PBEsol run on Zn4HfSiO8 (space group I-4) finished: density = 5.701 g/cm³, mean distance to the nearest neighbour = 1.833 Å, lattice constant a = 7.154 Å, lattice constant c = 6.784 Å, mean distance from the Hf site to its 4 nearest neighbours = 1.933 Å
PBEsol run on Pd3Cu3Sn2 (space group R3m) finished: density = 10.43 g/cm³, mean distance to the nearest neighbour = 2.610 Å, lattice constant a = 4.375 Å, lattice constant c = 21.54 Å, mean distance from the Pd site to its 14 nearest neighbours = 2.870 Å
PBEsol run on TiMoSi (space group P-62m) finished: density = 6.455 g/cm³, mean distance to the nearest neighbour = 2.542 Å, lattice constant a = 6.870 Å, lattice constant c = 3.246 Å, mean distance from the Mo site to its 12 nearest neighbours = 2.796 Å
PBEsol run on Ga2GeSiO7 (space group Cm) finished: density = 4.822 g/cm³, mean distance to the nearest neighbour = 1.722 Å, lattice constant a = 6.389 Å, lattice constant b = 8.085 Å, lattice constant c = 4.929 Å, β of the conventional cell = 107.7 °